DFT results

LDA gives orthorhombic ordered Cd$_{0.8}$Hg$_{0.2}$Se (Imm2, orthorhombic) a formation energy of -0.4 eV atom⁻¹.